DFT results

According to r2SCAN+rVV10, rhombohedral In7Te10 in #155 (at 600 K) has a phonon thermal conductivity along the a axis of 0.27 W m⁻¹ K⁻¹, a lattice thermal conductivity along [010] of 0.27 W m⁻¹ K⁻¹ and a c-axis phonon thermal conductivity kph of 0.38 W m⁻¹ K⁻¹. At the r²SCAN level, tetragonal BaAu2F12 in #115 (remark: signs depend on the cell's orientation) shows a nonlinear optical coefficient d31 of -0.67 pm/V. At the r2SCAN+rVV10 level, tetragonal MnInAlSe4 in #82 (at 600 K) shows a third-order force as a percentage of the second-order force for classical thermal displacements of 28, a Γ_4ph as a percentage of Γ_total for heat-carrying phonons of 20 and a percentage of lattice thermal conductivity from wave-like tunnelling of 5. According to HSE06 + spin-orbit coupling, electrons in CaZr4(PO4)6 in R-3 (remark: The electrons are so heavy that they may hop rather than move in bands, which the calculation assumes) has a thermopower at 900 K for a doping level of 1e+18 cm⁻³ of -787 uV/K, a thermopower at 900 K for a doping level of 1e+19 cm⁻³ of -588 uV/K, a thermopower at 900 K for a doping level of 1e+20 cm⁻³ of -390 uV/K and a thermopower at 900 K for a doping level of 1e+21 cm⁻³ of -188 uV/K. According to r2SCAN+U, rhombohedral Ba6Ni5O15 in #155 (at 300 K) has a lattice thermal conductivity of 2.1 W m⁻¹ K⁻¹, a lattice thermal conductivity without isotope scattering of 2.1 W m⁻¹ K⁻¹, a lattice thermal conductivity κL for 100 nm grains of 1.6 W m⁻¹ K⁻¹, a lattice thermal diffusivity of 0.88 mm²/s, an isochoric heat capacity Cv of 2.36 MJ/(m³ K) and a heat-capacity-weighted anharmonic linewidth-to-frequency ratio in percent of 6.6. At the r2SCAN+rVV10 level, monoclinic AgBi2O3F in #11 shows a specific heat capacity at constant volume cV (T = 298 K) of 0.259 J/(g K). According to HSE06 + spin-orbit coupling, holes in tetragonal silver tantalate has a thermopower at 900 K for a doping level of 1e+18 cm⁻³ of 847 uV/K, a thermopower at 900 K for a doping level of 1e+19 cm⁻³ of 649 uV/K, a thermopower at 900 K for a doping level of 1e+20 cm⁻³ of 452 uV/K and a thermopower at 900 K for a doping level of 1e+21 cm⁻³ of 266 uV/K. According to r²SCAN, dehydrated K-natrolite (K2Al2Si3O10) has a position of the strongest Raman peak of 455 cm^-1, a percentage of the total Raman spectral area in the strongest line of 18, a Raman efficiency of the strongest peak of 13 ×10⁻⁹ per cm per sr, a Raman efficiency summed over all modes of 71 ×10⁻⁹ per cm per sr and a Tr(ε∞)/3 of 2.29. At the r²SCAN level, tetragonal AgBSe2 in #122 shows a refractive index n⊥ for polarisation normal to c of 2.887 and a nc of 2.752. According to r2SCAN and r2SCAN+rVV10, hexagonal La3CuSnSe7 in #173 has a static relative permittivity of 17. According to r2SCAN+rVV10 and r2SCAN, WMo2Te2Se4 in P3m1 has a Tr(ε∞)/3 of 13.10. At the r²SCAN level, LaYZn2As2O2 in P4mm (remark: signs depend on the cell's orientation) shows a piezoelectric matrix element d15 (strain-charge form) of -58.0 pC/N, a piezoelectric matrix element d31 (strain-charge form) of -2.0 pC/N and a piezoelectric matrix element d33 (strain-charge form) of 1.7 pC/N.